Simulation summary

[ωB97M-V/SMD//B3LYP-D4 with 12 explicit outer waters] [Ni(HO2)2(H2O)4] (solvent: water), octahedral, triplet, ligand bound by 2 O, protonated at O ×2; ligand, in any protonation state: peroxide: intrinsic atomic orbital charge summed over the explicit outer waters = -0.07 e
[r2SCAN ΔSCF on r2SCAN+rVV10 geometries] clean, distorted cubic TaN(100) surface, surface Ta atom (bonded to 5 N, and to O of the adsorbate; 0.1 Å below the adsorbate-free surface's top heavy atom; Ta-N 1.96 to 2.72 Å, Ta-adsorbate O 1.92 Å) beside reacted O3 (split into 3 × O (on Ta)), 0.65 nm⁻² coverage (remark: its lab check passed, but had no case like this; the thin slab distorts; the surface is metastable, as it has a lower form; the slab is probably too thin, so it may be 0.4 eV off; its calibration, in a metal, may not carry over; other products may be lower): binding energy of the Ta 4f7/2 photoemission line (zero at the Fermi level, calibrated using one measured line) = 24.34 eV